Calculated properties

- wurtzite AlN alloyed with Be and Ti at 4.17% and 4.17% of the cation sites, respectively, cell and ions relaxed to zero stress, single Al₄₄Be₂Ti₂N₄₈ SQS cell: DFT-LDA clamped static relative permittivity perpendicular to the c axis 8.57, clamped static relative permittivity along the c axis 10.40
- wurtzite GaN alloyed with Be and Ge at 12.5% and 12.5% of the cation sites, respectively, cell and ions relaxed to zero stress, single Ga₃₆Be₆Ge₆N₄₈ SQS cell: GGA-PBEsol (remark: not checked against measurements) clamped static relative permittivity perpendicular to the c axis 10.44, clamped static relative permittivity along the c axis 11.71
- wurtzite AlN alloyed with Ga and Gd at 4.17% and 4.17% of the cation sites, respectively, cell and ions relaxed to zero stress, single Al₄₄Ga₂Gd₂N₄₈ SQS cell: r²SCAN clamped static relative permittivity perpendicular to the c axis 8.27, clamped static relative permittivity along the c axis 9.72
- wurtzite ZnO with 50% Ca on the cation sublattice, cell and ions relaxed to zero stress, single Zn₂₄Ca₂₄O₄₈ SQS cell: HSE (remark: not checked against measurements) clamped static relative permittivity perpendicular to the c axis 8.44, clamped static relative permittivity along the c axis 12.96